Compound	Space group	Theory	Result
ScZn<sub>2</sub>Ge<sub>2</sub> (scandium zinc germanide)	P-3m1, trigonal	r2SCAN meta-GGA	calculated density 5.74 g/cm3; formation energy ΔE<sub>cp</sub> relative to the most competing phases 41 meV per atom; E<sub>coh</sub> 3.28 eV/atom; density of states at the Fermi level 0.31 per eV per atom
NbBe<sub>8</sub>Sn<sub>3</sub>Si<sub>4</sub>As<sub>16</sub>	I-4, tetragonal	r2SCAN meta-GGA	calculated density 4.63 g/cm3; formation energy ΔE<sub>cp</sub> relative to the most competing phases 81 meV per atom; E<sub>coh</sub> 3.69 eV/atom